We ran r2SCAN meta-GGA on the (001) surface of AgPtTeO6 (space group C2/c) (ending in 3 O over PtTe) and found that its work function is 8.5 eV.
We ran r2SCAN with HSE06 band edges on a phosphorus-on-indium antisite defect in CuPt-ordered In$_{0.5}$Ga$_{0.5}$P (space group R3m, no. 160) (in the growth that favours it most) (remark: further charges may be stable) and found that its formation energy with Fermi level at valence band top (charge +2) is -0.11 eV, its formation energy with Fermi level at valence band top (charge +1) is 0.50 eV and its formation energy with Fermi level at valence band top (charge 0) is 1.48 eV.
We ran r2SCAN meta-GGA on the (110) surface of cubic Sc$_3$In (top layer half a layer of ScIn, then 2 Sc) and found that its outer atoms move out from slab middle (Sc) is -0.14 Å and its outer atoms move out from slab middle (In) is -0.22 Å.
When a substitutional bromine impurity at the tellurium site in InGeTe$_3$ (space group R$\bar{3}$, no. 148) is calculated with r2SCAN+rVV10 with HSE06 band edges, the transition level above valence band (+1/-1) is 1.01 eV and the transition level below conduction band (+1/-1) is 0.14 eV.